crystal; space group; case; functional; remark; result; observed
CaCdZnTe3; P3m1, no. 156; -; SevenNet-0+D3(BJ) (machine-learned potential); -; mean atomic volume 35 Å³ per atom; -
Co5Pd3; P-6m2, no. 187; -; PET-OMat-S (machine-learned potential); -; mean atomic volume 13 Å³ per atom; -
ordered ZrGa1.5Al1.5; I-4m2, no. 119; -0.8% (001) biaxial strain; PBEsol; -; (001) out-of-plane strain 0.397 %; -
HfTa3C4; Pm-3m; -; PET-OMAD-S (machine-learned potential); -; "polycrystalline shear modulus in the Voigt-Reuss-Hill approximation 161.2 GPa; Young's modulus E in the Hill approximation 407.9 GPa; c11 633.2 GPa; c12 118.0 GPa; c44 116.6 GPa; ν_H 0.265"; -
ThNi2; P6/mmm, no. 191; constrained to the ThCu2 lattice; LDA; -; softest optical mode frequency at q = 0 (negative if unstable) 83.80 1/cm; -
MoTe2; -; sheet, -0.75% uniaxial strain in its plane, at right angles to a shortest lattice vector; PBE; -; theoretical E_gap 0.0 eV; -
α-NiS; -; under uniaxial strain of -0.75% in the [1-100] direction; PBE; -; "DOS near E_F (about ±0.2 eV) 0.661 states/eV per atom; mean Fermi velocity ⟨v_F⟩ 3.306 10⁵ m/s; strain energy 0.132 meV per atom; applied uniaxial stress (σ > 0 for tension) -0.514 GPa"; -
BN; Fmm2, no. 42; -2.4% (010) biaxial strain; LDA; -; "strain energy 37.77 meV per atom; average in-plane normal stress (+ tensile, − compressive) -30.34 GPa"; -
BiScAl2O6; I-42m, no. 121; -; HSE06; -; theoretical E_gap 3.8 eV; -
PdNiGe2; Pmn2_1, no. 31; -; PBE; -; mean atomic volume 15 Å³ per atom; -
Mg6AuPd; P4/mmm, no. 123; -; PET-OMat-S (machine-learned potential); without LO-TO splitting; maximum zone-center phonon frequency (no LO-TO splitting) 302 1/cm; -
Na2Ni2CS; P4mm, no. 99; +1% (001) biaxial strain; PBEsol; -; (001) out-of-plane strain -1.242 %; -
V2SSe2; P-3m1, no. 164; 1 GPa; LDA; -; maximum spin magnetic moment on a single atom 1.475 μ_B; -
cubic SrTiO3; Pm-3m; -1.2% biaxial strain in the (110) plane; PBEsol; -; average ε_∞ 6.365; unstrained SrTiO3 (Pm-3m): electronic permittivity 6.2 (from n squared)
InNbO4; Cmmm, no. 65; (010) biaxial strain, ε_∥ = +3.6%, ε_⊥ = 0; HSE06@PBE; -; theoretical min. direct gap 3.750 eV; -
PtNi5Ge2Si4; Pm, no. 6; (010) biaxial strain, ε_∥ = +3%, ε_⊥ = 0; PBEsol; -; "mean distance to the closest neighbouring atom 2.395 Å; d_min(Si–first shell) 2.336 Å; distance from Si to its farthest first-shell neighbor 2.842 Å"; -